formula & system & theory & remark & electronic adsorption energy ΔE_ads, exothermic negative [eV] \\
\hline
Mo(NtBu)2(NMe2)2 adsorbed on Ru(0001), with a quarter layer of O in hcp hollows (2×2) & coverage 0.57 per nm², intact & vdW-DF2 & not checked against measurements & -1.42 \\